Computed values

CaGe2O6Pb in Fm-3m, cubic by r2SCAN → νH 0.235, polycrystalline longitudinal sound velocity 7.075 km/s, transverse acoustic velocity vT in polycrystalline form 4.162 km/s, Debye temperature from elastic constants 618.8 K
BaNa2Se4Si in I-42m, tetragonal by r2SCAN → average volume per atom 28 Å³ per atom
Al2MoTi3 in Cmmm, orthorhombic by PBEsol+DMFT → largest long-lived d-shell local moment in the paramagnetic state 0.089 μB, maximum short-time (τ = 0) d-shell moment 1.706 μB, quasiparticle mass renormalisation 1.163
Pb4ZnS4Te in I4/m by PBEsol (remark: doubtful: the gap is so narrow that the bands may be inverted) → mh* (harmonic average over directions) 0.369 mₑ
Mo3S4Se2 in Cm, monoclinic by r²SCAN+rVV10 → computed min. direct gap 1.409 eV
inverse Heusler CoFe2Si, (001) in-plane biaxial strain of +3%, no out-of-plane cell relaxation by r2SCAN → N(E) within ~0.2 eV of EF 0.625 states/eV per atom, mean Fermi speed 3.828 10⁵ m/s, spin polarization around the Fermi energy -32.12 %, maximum local spin moment 2.864 μB, μ_orb of the most magnetic element 0.032 μB, E_strained − E_unstrained 25.10 meV per atom
Al5Ga2Sb7 in R3m, rhombohedral by PBEsol → mh* (harmonic average over directions) 0.123 mₑ
Hf2SnS5Se in P3m1, +3% biaxial strain in the (0001) plane, other dimensions held by HSE06+D3 → computed band-gap energy 1.6 eV
FeO8RuSr3 in R3m, rhombohedral by PBEsol (remark: doubtful) → average volume per atom 14 Å³ per atom
MnO6SrTe in P312, trigonal by MS-PBEl → mh* (harmonic average over directions) 2.932 mₑ, maximum local spin moment 2.754 μB
Au2SiSe3 in Cc by PBEsol → average volume per atom 23 Å³ per atom
Bi2Zn3 in P-3m1, trigonal by PBEsol (remark: without LO-TO splitting) → highest Γ-point phonon frequency 152 cm-1
RuNi2Pt2Pd in P4/mmm by PBEsol+DMFT → largest long-lived d-shell local moment in the paramagnetic state 0.357 μB, maximum short-time (τ = 0) d-shell moment 1.613 μB, quasiparticle mass renormalisation 1.783
As2LaNi in P4/nmm, tetragonal by PBEsol+DMFT → largest long-lived d-shell local moment in the paramagnetic state 0.115 μB, maximum short-time (τ = 0) d-shell moment 1.010 μB, quasiparticle mass renormalisation 1.229
Cd3Se2Te in P-3m1, trigonal by r²SCAN+rVV10 → N(E) within ~0.2 eV of EF 0.173 states/eV per atom, Voigt–Reuss–Hill shear modulus 29.65 GPa, Hill Young's modulus EH 77.50 GPa, νH 0.307, polycrystalline longitudinal sound velocity 3.882 km/s, transverse acoustic velocity vT in polycrystalline form 2.050 km/s
Nb3Pd4Si4 in Immm, orthorhombic, at the lattice parameters of Zr3Pd4Si4 by OFR2 → N(E) within ~0.4 eV of EF 0.588 states/eV per atom